DFT results

[r²SCAN+D3(BJ)] Na2AgSbBr6 (R3, #146), substitutional tellurium impurity at the bromine site (Te_Br) (site 1 of 2), 1/24 substitution (remark: doubtful: it includes the strain energy of another functional's geometry): substitution energy = 2.31 eV